First-principles data

formula  space group  case  theory  remark  work function [eV]
FeNb₂S₆  -  ultrathin sheet  GGA-PBEsol  -  5.6
Pt4Pd3  Immm  (100) surface, 6.9 Å film  r2SCAN+SOC  -  4.9
Sc₂NiCu₆  C2/m  (100) surface plane, 10.9 Å thick  v2-sregTM  -  4.5
TaRh₂Al  P4/mmm  (110) surface plane, 6.1 Å thick  r2SCAN+SOC  -  4.7
Co₃Ga  -  thin film exposing the (100) face, around 7 angstroms thick, outermost gallium swapped out for aluminum  GGA-PBEsol  -  4.8
SnTe3  P4/mmm  (110) surface, 12.6 Å film  DFT-LDA  doubtful  4.7
TiV₂Mo  F4̄3m  (110) surface plane, 8.6 Å thick  HSE06 hybrid DFT  -  4.7
Sr₂AlO₄  I4/mmm  (001) surface plane, 18.7 Å thick  rev-vdW-DF2  -  4.4